First-principles data

scandium indium gallium nitride (Sc3InGa2N6) (Cm), O dopant on a N site (next to 1 Ga and 5 Sc), substitution level 1/12
functional: LDA
remark: doubtful: it includes the strain energy of another functional's geometry
substitution energy: -2.48 eV

SnGe (Imm2), P substituting for Ge (site 3 of 5), 1 in 15
functional: MACE-MPA-0 (machine-learned potential)
substitution energy: 0.11 eV

magnesium cadmium zinc oxide (Mg2CdZnO4) (P4/mmm), P dopant on an O site (next to 2 Cd and 4 Mg), substitution level 1/16
functional: r²SCAN
substitution energy: 7.12 eV

molybdenum indium telluride (Mo3InTe3) (P6_3/m), Pb dopant on an In site, substitution level 1/4
functional: GGA-PBEsol
substitution energy: 0.48 eV

Si2CGe (Cm), Sb dopant on a Ge site (site 3 of 4), substitution level 1/8
functional: PET-OMAD-S (machine-learned potential)
substitution energy: 1.33 eV

ordered W0.75Mo0.25O3 (P4), Ta dopant on a W site (site 1 of 3), substitution level 1/6
functional: GGA-PBE
remark: doubtful
substitution energy: -0.43 eV

zirconium chromium aluminum carbide (ZrCr3Al2C2) (P3m1), Mn dopant on a Cr site (site 1 of 3), substitution level 1/12
functional: SevenNet-0 (machine-learned potential)
substitution energy: -0.26 eV

lautite (CuAsS) (Pnma), Ni substituting for Cu, 1 in 8
functional: GGA-PBEsol
remark: doubtful: it includes the strain energy of another functional's geometry
substitution energy: -0.10 eV

gallium aluminum oxide (GaAlO3) (R32), Zr dopant on an Al site, substitution level 1/8
functional: MACE-MPA-0 (machine-learned potential)
substitution energy: 0.05 eV

FeSi-type RuSi (P213), Al substituting for Si, 1 in 16
functional: PET-OMAD-S (machine-learned potential)
substitution energy: 0.27 eV

molybdenum mononitride (P6_3/mmc), O dopant on a N site, substitution level 1/16
functional: GGA-PBEsol
substitution energy: -0.35 eV

ordered MgS0.5Te0.5 (Cm), Bi dopant on a Te site, +2.4% biaxial strain in the (11-20) plane (indexed on the ordered cell), 1 in 8
functional: MACE-MPA-0 (machine-learned potential)
substitution energy: 2.38 eV

As2Te3 (C2/m), Ge substituting for As (next to 6 Te), 1 in 12
functional: PBE+D3(BJ)
substitution energy: 0.05 eV

NbMoSSe3 (P3m1), P dopant on a S site (next to 3 Nb), substitution level 1/6
functional: r2SCAN+D3(BJ)
substitution energy: 2.02 eV

ordered Mg0.375Zn0.625O (Pm), N dopant on an O site (site 2 of 8), substitution level 1/16
functional: PBE+D3(BJ)
remark: doubtful: it includes the strain energy of another functional's geometry
substitution energy: 4.39 eV

SnNbS4 (P3m1), In substituting for Nb, 1 in 4
functional: PET-OMat-S (machine-learned potential)
remark: doubtful: it includes the strain energy of another functional's geometry
substitution energy: 1.74 eV